crystal	space group	system	functional	result
NiPdGe₂	P2₁/m, monoclinic	-2.4% uniaxial strain parallel to [001]	TASK	density of states within about 0.2 eV of the Fermi level 0.292 states/eV per atom
ZnMgCaSi₂	I4̄m2, tetragonal	-	DFT (PBEsol)	density of states within about 0.2 eV of the Fermi level 0.355 states/eV per atom; shear modulus (Hill average) 29.66 GPa; Young's modulus (Hill average) 77.15 GPa; elastic constant C11 103.6 GPa; elastic constant C12 37.05 GPa; elastic constant C13 45.33 GPa